Formula & Symmetry & Functional & Remark & Fermi surface area summed over both spins [Å⁻²] & Mean Fermi velocity [×10⁵ m/s] & Density of states at the Fermi level [states/(eV atom)] \\
\hline
bcc Ta & - & DFT-HSE06 & not checked against measurements & 68.5 & 7.82 & 1.03 \\
LiB & P6$_{3}$/mmc & DFT-r2SCAN & not checked against measurements; the lattice has imaginary phonons at 295 K in one or more functionals & 17.4 & 8.58 & 0.177 \\